crystal; space group; system; functional; remark; lanthanum-139 principal hyperfine constant closest to zero [MHz]; intermediate-magnitude principal value of the ¹³⁹La hyperfine tensor [MHz]; ¹³⁹La A-tensor principal component (largest in magnitude) [MHz]
hexagonal La2O3; P-3m1; Hf on La's site next to interstitial O, charge +2, spin 1/2, about C1 symmetry, nucleus: La with 7 O at 2.35 to 2.75 Å, 2.75 Å from the atom with the most spin; hybrid DFT (HSE06); the isotropic part lacks core polarization; -22.3; -23.4; -27.1